{"compound": "α-cristobalite SiO2(101) with 4.9 single silanols per nm²", "system": "reaction O-AlCl2* + OH → O-AlCl(OH)* + Cl (ligand's substitution by a radical; following O-H* + AlCl3 → O-AlCl2* + HCl; the grafted Al is bonded to one O and one OH of the surface), 1.63 nm² cell", "method": "transition-state theory on RPBE//r2SCAN+rVV10", "remark": "not checked against measurements; an electron probably moves on adsorption; the products lie above the transition state; the surface has already gained unpaired spins", "log10 of the rate constant of crossing the barrier in s⁻¹ (from the adsorbed state, 100 °C)": 7.7, "log10 of the rate constant of crossing the barrier in s⁻¹ (from the adsorbed state, 200 °C)": 8.7, "log10 of the rate constant of crossing the barrier in s⁻¹ (from the adsorbed state, 300 °C)": 9.3, "log10 of the rate constant of crossing the barrier in s⁻¹ (from the adsorbed state, 400 °C)": 9.8}
{"compound": "H/Si(001)-(2×1) with ε∥ = −3.0%", "system": "reaction H* + H* → H2(g) (recombinative desorption) with one atom from each of two neighbouring top atoms that aren't dimerised (SiH-H and SiH-H), 2.22 nm² cell", "method": "transition-state theory on r2SCAN+rVV10", "remark": "this method missed its lab check on barriers; a lower path may exist", "log10 of the rate constant of crossing the barrier in s⁻¹ (400 °C)": -6.0, "log10 of the rate constant of crossing the barrier in s⁻¹ (600 °C)": -1.5, "log10 of the rate constant of crossing the barrier in s⁻¹ (800 °C)": 1.3, "log10 of the rate constant of crossing the barrier in s⁻¹ (1000 °C)": 3.3}
{"compound": "Si0.5Ge0.5(100)-(2×1):H surface (one H per dimer atom)", "system": "reaction Si-H* + Zr(NMe2)4 → Si-Zr(NMe2)3* + HNMe2 (ligand exchange on a hydrogen-ended surface), 1.22 nm² cell", "method": "transition-state theory on ωB97M-V//r2SCAN+rVV10", "remark": "not checked against measurements; a lower path may exist; one random arrangement of the alloy", "log10 of the rate constant of crossing the barrier in s⁻¹ (from the adsorbed state, 100 °C)": 2.9, "log10 of the rate constant of crossing the barrier in s⁻¹ (from the adsorbed state, 200 °C)": 5.0, "log10 of the rate constant of crossing the barrier in s⁻¹ (from the adsorbed state, 300 °C)": 6.4, "log10 of the rate constant of crossing the barrier in s⁻¹ (from the adsorbed state, 400 °C)": 7.4}